Computed values

When Ba4HfO6 (R-3c) is calculated with r²SCAN, the mass per unit volume is 6.80 g/cc, the decomposition energy ΔEd (compound minus competing phases) is 58 meV per atom and the cohesive energy per atom is 5.99 eV per atom.
We ran r2SCAN+rVV10 on La₃SnO (Pm-3m) and found that its mass per unit volume is 7.17 g/cc, its decomposition energy ΔEd (compound minus competing phases) is -13 meV per atom, its cohesive energy per atom is 5.52 eV per atom and its electronic density of states at the Fermi level N(EF) is 0.89 per eV per atom.